{"formula": "BaSrPtI", "sg": "P21/m", "xc": "HSE12", "computed electronic band gap [eV]": 0.0}